Computed values

| Crystal | Symmetry | Case | Theory | Remark | Result | lab value |
|---|---|---|---|---|---|---|
| GaAlSSe2 | Cc | neutral Al vacancy, 30-atom cell | HSE06 | - | calculated max. energy gap near E_F 1.019 eV; calculated ε(lowest unoccupied) − ε(highest occupied) 1.019 eV; net spin magnetization integrated over the cell 1 μB; largest local spin magnetic moment μ_spin 0.356 μB | - |
| InAl3P4 | Pm | neutral In-on-P antisite (site 1 of 4), 32-atom cell | DD-r2SCANH | doubtful | calculated max. energy gap near E_F 0.867 eV | - |
| CdTe₇Zn₆ | R3m | - | PBEsol | - | calculated max. energy gap near E_F 0.930 eV; calculated ε(lowest unoccupied) − ε(highest occupied) 0.930 eV | - |
| Ta2O5 | Cmmm | Y substituting for Ta, 1 in 8 | DD-r2SCANH | - | calculated max. energy gap near E_F 3.050 eV; calculated ε(lowest unoccupied) − ε(highest occupied) 0.993 eV; net spin magnetization integrated over the cell 2 μB; largest local spin magnetic moment μ_spin 0.625 μB | undoped Ta2O5 (phase not stated): band gap 4.1 eV (approximate value) |
| La3CrAlS7 | P63 | neutral S interstitial, 24-atom cell | HSE06 | doubtful | calculated max. energy gap near E_F 1.654 eV | - |
| Cl₅Cs₂In | I4mm | - | WC | - | calculated max. energy gap near E_F 3.618 eV; calculated ε(lowest unoccupied) − ε(highest occupied) 3.618 eV | - |
| CoO₆Pb₂W | C2/m | substitutional Nb impurity at the W site, 1 out of 4 | EV93 | not the ground state; doubtful | calculated max. energy gap near E_F 0.575 eV | - |
| AgN₂NaO₄ | Fdd2 | neutral vacancy on the O sublattice (3-fold site), 32 atoms per supercell | mBEEF | doubtful | calculated max. energy gap near E_F 0.973 eV | - |